DFT results

Crystal & Case & Theory & Remark & Result \\
\hline
elementary step *SiH$_3$CH$_2$CHCH$_2$ → *SiH$_2$CH$_2$CHCH$_2$ + *H on the Ni/Si-terminated (010) facet of NiSi in the cell setting with b < a < c & - & harmonic transition-state theory on RPBE//rev-vdW-DF2 & - & 200 °C forward rate constant, log10(k/s⁻¹) 12.0; 300 °C forward rate constant, log10(k/s⁻¹) 12.2; 400 °C forward rate constant, log10(k/s⁻¹) 12.4; log10 of the reverse rate coefficient in s⁻¹ per surface site at 300 °C, for unit coverages of the reacting species 9.8; log10 of the probability of reaction per surface impingement from the gas at 300 °C 0.0 \\
bond scission of adsorbed CF$_2$O that gives CFO* and F* on rhodium (100) & - & harmonic transition-state theory on rev-vdW-DF2 & this method missed its lab check on barriers & 200 °C forward rate constant, log10(k/s⁻¹) 11.9; 300 °C forward rate constant, log10(k/s⁻¹) 12.1; 400 °C forward rate constant, log10(k/s⁻¹) 12.3; log10 of the reverse rate coefficient in s⁻¹ per surface site at 300 °C, for unit coverages of the reacting species 3.6; log10 of the probability of reaction per surface impingement from the gas at 300 °C 0.0 \\
splitting of surface-bound CH$_3$OH into surface-bound CH$_2$OH and one hydrogen adatom on the molybdenum/silicon-terminated (110) face of tetragonal MoSi$_2$ & - & harmonic transition-state theory on optB88-vdW//rev-vdW-DF2 & the same calculation in rev-vdW-DF2 missed its lab check on barriers; the barrier may be too low, as DFT didn't follow the whole path & 200 °C forward rate constant, log10(k/s⁻¹) -0.2; 300 °C forward rate constant, log10(k/s⁻¹) 2.1; 400 °C forward rate constant, log10(k/s⁻¹) 3.6; log10 of the reverse rate coefficient in s⁻¹ per surface site at 300 °C, for unit coverages of the reacting species 5.5; log10 of the probability of reaction per surface impingement from the gas at 300 °C -6.7 \\
reaction Rh(CH2CHCH2)(CO)2* → Rh(CH2CHCH2)(CO)* + CO* on Si-terminated MnP-type RhSi(011) (axes b < a < c) precovered with 7.6 CH3 per nm² & slab area 1.58 × 10⁻¹⁴ cm² per cell & harmonic transition-state theory on optB88-vdW//rev-vdW-DF2 & the same calculation in rev-vdW-DF2 missed its lab check on clean surfaces' barriers; the layer rearranges into a higher form than its reference, and a lower one may exist; the barrier may be far too high, as the path may not begin at the reactant's lowest pose; the search may have missed a lower arrangement of the layer; may be too fast, as any rise to the separated fragments isn't counted & 200 °C forward rate constant, log10(k/s⁻¹) 5.6; 300 °C forward rate constant, log10(k/s⁻¹) 6.9; 400 °C forward rate constant, log10(k/s⁻¹) 7.9 \\
the reaction WOF4* + H* → WOF3* + HF* on Si-terminated tetragonal WSi2(112) precovered with 7.2 H per nm² & 1.24 nm² cell & harmonic transition-state theory on rev-vdW-DF2 & this method missed its lab check on clean surfaces' barriers; the layer rearranges into a higher form than its reference, and a lower one may exist; may be too fast, as any rise to the separated fragments isn't counted & lg(k$_f$/s⁻¹) at 200 °C, site-normalised, unit coverages -0.9; lg(k$_f$/s⁻¹) at 300 °C, site-normalised, unit coverages 1.6; lg(k$_f$/s⁻¹) at 400 °C, site-normalised, unit coverages 3.3 \\
the reaction C2H2* → 2 CH* on Al-terminated Ni2Al3(10-11) & - & harmonic transition-state theory on optB88-vdW//rev-vdW-DF2 & the same calculation in rev-vdW-DF2 missed its lab check on barriers & 200 °C forward rate constant, log10(k/s⁻¹) -6.8; 300 °C forward rate constant, log10(k/s⁻¹) -3.3; 400 °C forward rate constant, log10(k/s⁻¹) -0.8; log10 of the reverse rate coefficient in s⁻¹ per surface site at 300 °C, for unit coverages of the reacting species -16.3; log10 of the probability of reaction per surface impingement from the gas at 300 °C 0.0 \\
reaction MoH2(EtCp)2* + O* → MoH2(cyclo[C(CHCH3)CHCHCHCH])(EtCp)* + OH* on Mo(110) precovered with 9.1 O per nm² & slab area 1.75 × 10⁻¹⁴ cm² per cell & harmonic transition-state theory on optB88-vdW//rev-vdW-DF2 & the same calculation in rev-vdW-DF2 missed its lab check on clean surfaces' barriers; an adsorbate's ring lies on the surface, and has nearly left its metal; a lower minimum lies just before the saddle; may be too fast, as any rise to the separated fragments isn't counted & lg(k$_f$/s⁻¹) at 200 °C, site-normalised, unit coverages -1.6; lg(k$_f$/s⁻¹) at 300 °C, site-normalised, unit coverages 0.6; lg(k$_f$/s⁻¹) at 400 °C, site-normalised, unit coverages 2.2 \\
reaction Al(iPr-amd)(C2H5)2* → Al(iPr-amd)(C2H5)* + C2H5* on Al-terminated NiAl(100) & iPr-amd: N,N'-diisopropylacetamidinate & harmonic transition-state theory on rev-vdW-DF2 & this method missed its lab check on barriers; a bond is so stretched that an adsorbate may be little more than its pieces & 200 °C forward rate constant, log10(k/s⁻¹) 9.3; 300 °C forward rate constant, log10(k/s⁻¹) 9.9; 400 °C forward rate constant, log10(k/s⁻¹) 10.3 \\
process Hf(NH$_2$)I$_3$(a) → Hf(HI)(NH)I$_2$(a) at the Hf/N-terminated HfN(100) surface & - & harmonic transition-state theory on r2SCAN+rVV10//rev-vdW-DF2 & the same calculation in rev-vdW-DF2 missed its lab check on barriers & 200 °C forward rate constant, log10(k/s⁻¹) -15.3; 300 °C forward rate constant, log10(k/s⁻¹) -10.1; 400 °C forward rate constant, log10(k/s⁻¹) -6.4; log10(k_−1/s⁻¹), reverse step, T = 300 °C 9.2 \\
SiClI(ads) → SiI(ads) + Cl(ads) on CoSi$_2$(110) with mixed Co/Si termination & - & harmonic transition-state theory on rev-vdW-DF2 & this method missed its lab check on barriers; the barrier may be too low, as DFT didn't follow the whole path & 200 °C forward rate constant, log10(k/s⁻¹) 8.5; 300 °C forward rate constant, log10(k/s⁻¹) 9.2; 400 °C forward rate constant, log10(k/s⁻¹) 9.7; log10 of the reverse rate coefficient in s⁻¹ per surface site at 300 °C, for unit coverages of the reacting species 6.9 \\
the reaction CH3CH2OH* → CH2CH2OH* + H* on Ru(0001) precovered with 2.9 CH2CHCH2 per nm² & 1.02 nm² cell & harmonic transition-state theory on r2SCAN+rVV10//rev-vdW-DF2 & the same calculation in rev-vdW-DF2 missed its lab check on clean surfaces' barriers & 200 °C forward rate constant, log10(k/s⁻¹) 4.7; 300 °C forward rate constant, log10(k/s⁻¹) 5.9; 400 °C forward rate constant, log10(k/s⁻¹) 6.7; log10 of the reverse rate coefficient in s⁻¹ per surface site at 300 °C, for unit coverages of the reacting species 3.2 \\
H–N bond cleavage in adsorbed NH on Ir(100), leaving H* and N* & - & harmonic transition-state theory on optB88-vdW//rev-vdW-DF2 & the same calculation in rev-vdW-DF2 missed its lab check on barriers & 200 °C forward rate constant, log10(k/s⁻¹) 2.7; 300 °C forward rate constant, log10(k/s⁻¹) 4.5; 400 °C forward rate constant, log10(k/s⁻¹) 5.8; log10 of the reverse rate coefficient in s⁻¹ per surface site at 300 °C, for unit coverages of the reacting species 5.6 \\
reaction AlH2(Cp)* → AlH2* + (Cp)* on Al-terminated D023-ZrAl3(110) & - & harmonic transition-state theory on r2SCAN+rVV10//rev-vdW-DF2 & the same calculation in rev-vdW-DF2 missed its lab check on barriers & 200 °C forward rate constant, log10(k/s⁻¹) 6.4; 300 °C forward rate constant, log10(k/s⁻¹) 7.5; 400 °C forward rate constant, log10(k/s⁻¹) 8.3; log10 of the reverse rate coefficient in s⁻¹ per surface site at 300 °C, for unit coverages of the reacting species 10.6; log10 of the probability of reaction per surface impingement from the gas at 300 °C 0.0 \\
the reaction SiH2I2* → SiHI2* + H* on Si-terminated NbSi2(10-12) & - & harmonic transition-state theory on rev-vdW-DF2 & this method missed its lab check on barriers; an adsorbate has partly split; the barrier may be far too high, as the top wasn't joined to the reactant; it probably has a faster way to split; no saddle, as the path falls straight to the products; further bonds break past the saddle & 200 °C forward rate constant, log10(k/s⁻¹) 8.7; 300 °C forward rate constant, log10(k/s⁻¹) 9.4; 400 °C forward rate constant, log10(k/s⁻¹) 9.9 \\
elementary step CHOH* → HCO* + H* on the Al/Cu-terminated θ-CuAl$_2$(101) surface & - & harmonic transition-state theory on rev-vdW-DF2 & this method missed its lab check on barriers & 200 °C forward rate constant, log10(k/s⁻¹) 7.9; 300 °C forward rate constant, log10(k/s⁻¹) 8.8; 400 °C forward rate constant, log10(k/s⁻¹) 9.4 \\
the reaction Pt(CH2CHCH2)2* → Pt(CH2CHCH2)* + CH2CHCH2* on Si-terminated PtSi(011) (axes b < a < c) precovered with 5.7 I per nm² & 1.58 nm² cell & harmonic transition-state theory on rev-vdW-DF2 & this method missed its lab check on clean surfaces' barriers; the surface itself rearranges; the layer rearranges into a higher form than its reference, and a lower one may exist; an adsorbed state may be short-lived; may be too fast, as any rise to the separated fragments isn't counted & 200 °C forward rate constant, log10(k/s⁻¹) 10.6; 300 °C forward rate constant, log10(k/s⁻¹) 11.0; 400 °C forward rate constant, log10(k/s⁻¹) 11.4 \\